First-principles data

Formula  Space group  System  Method  Remark  Result
AuNiAg4  P4/mmm, tetragonal  -  r²SCAN+rVV10  -  average volume per atom 16 Å³ per atom
Zn5HgS4Te2  R3, rhombohedral  -  DFT-LDA  without LO-TO splitting  top zone-centre optical mode 356 1/cm
SrSbAsO6  P312, trigonal  using the BaSbAsO6 cell parameters  DD-PBE0  -  calculated bandgap energy 6.1 eV
ordered ZnSe0.5Te0.5  Pmmn, orthorhombic  -  DFT-LDA  without LO-TO splitting  top zone-centre optical mode 174 1/cm